crystal & method & unit-cell parameter a [Å] & c-axis lattice parameter [Å] & measured \\
\hline
hexagonal close-packed Y & PBEsol & 3.598 & 5.567 & a = 3.64, c = 5.744 Å (hcp) \\